Crystal & Symmetry & System & Theory & Remark & Pd–Pd distance for the most elongated Pd–Pd neighbor pair under 0% shear strain [Å] & Pd–Pd distance for the most elongated Pd–Pd neighbor pair under 1.4% shear strain [Å] & Pd–Pd distance for the most elongated Pd–Pd neighbor pair under 3.5% shear strain [Å] & Pd–Pd distance for the most elongated Pd–Pd neighbor pair under 7% shear strain [Å] & Pd–Pd distance for the most elongated Pd–Pd neighbor pair under 7.9% shear strain [Å] & Pd–Pd distance for the most elongated Pd–Pd neighbor pair under 8.8% shear strain [Å] \\
\hline
cubic Pd & Fm$\bar{3}$m, #225 & in shear on (111) along [1-10], other stresses relaxed & DFT-r2SCAN & a lower, probably false magnetic state was set aside & 2.765 & 2.779 & 2.805 & 2.852 & 2.864 & 2.876 \\